First-principles data

Formula  System  Theory  Remark  Result
non-polar orthorhombic (Pbcn) Hf0.5Zr0.5O2  clamped to the polar phase's (111) plane at +3% biaxial strain, in its own lowest orientation, one quasi-random Hf16Zr16O64 cell  PBEsol  not checked against measurements  computed VBM–CBM gap 4.37 eV
polar orthorhombic (Pca21) ZrO2  (001) film at +3% biaxial strain  r2SCAN+rVV10  not checked against measurements  computed VBM–CBM gap 4.44 eV
polar orthorhombic (Pca21) HfO2  (101) film at -3% biaxial strain, uniform polarization reversal with the polar and spacer layers swapping roles  HSE06 on r2SCAN+rVV10 geometries  -  computed VBM–CBM gap (at the transition state) 6.32 eV